First-principles data

3C-CSi, hafnium atom occupying a silicon lattice site, defect charge q = 0, n_def = 1 × 10^20 cm^-3, T = 300 K, RTA solution / r2SCAN + T-matrix and Boltzmann transport (remark: this method missed its lab check) / frequency below which phonons contribute 50% of κL: 6.0 THz / phonon MFP Λ at κ_cum/κL = 50%: 96 nm